Simulation summary

rVV10 predicts that P_Te in Hf3 S3 Se2 Te1 (P3m1) (1 of 4 replaced) has a substitutional energy of 0.67 eV. hybrid DFT (HSE06) gives Cr1 Ni3 Pt1(100) (C2/m) (6.3 Å thin film) (remark: doubtful: it includes the strain energy of another functional's geometry) a surface energy σ of 1.93 J/m2. MACE-MPA-0 (machine-learned potential) predicts that Cr8 Ru1 (I4/mmm) has a lowest zone-center optical phonon frequency (negative if imaginary) of 129.0 1/cm. DFT (PBEsol) gives CsKNH5 (Cm) a Hill-averaged shear modulus G_H of 3.71 GPa, a Hill-averaged Young's modulus of 10.01 GPa, a frequency of the highest optical mode at Γ in the computed cell of 3121 1/cm, a Poisson's ratio (Hill) of 0.348, a longitudinal sound velocity v_l (polycrystalline) of 2.632 km s⁻¹ and a polycrystalline transverse sound velocity of 1.272 km s⁻¹. r2SCAN+SOC predicts that Ca4 Pt3(10-11) (R-3m) (8.3 Å thin film) has a density of states N(E) averaged over approximately E_F ± 0.2 eV of 0.542 states/eV per atom. hybrid DFT (HSE06) gives Cd2SnSiAs4 (I-4) an E_f of -0.21 eV/atom. DFT (PBEsol) predicts that Au1 Sn1(110) (Pm-3m) (14.8 Å thin film) has a surface energy σ of 0.50 J/m2. DFT (r2SCAN) gives In substituting for Zn in ZrTiZn4 (F-43m) (1 in 16) an a of 7.279 Å, an average of the 6 shortest interatomic distances from the doping site of 2.664 Å and an atomic volume change ΔΩ/Ω_0 of 2.447 %.